Calculated properties

crystal  symmetry  case  functional  calculated band gap Eg [eV]
Co2Al2Si  P-3m1  +1% uniaxial strain along [0001]  HISS  0.00